Sc2Nb2CN3 (space group R-3m), -3% biaxial strain in the (0001) plane, other dimensions held by PBEsol -> electronic density of states near the Fermi level (within about 0.2 eV) 0.348 states/eV per atom, E_strain 40.25 meV/atom, mean in-plane stress σ∥ (positive = tensile) -20.16 GPa